DFT results

[HISS] Sc6NiZn5 (space group Cmmm): calculated Eg = 0.0 eV
[HISS] (001) NaLiZnSe2 surface (space group C2/m), 7.9 Å thick film: calculated Eg = 3.1 eV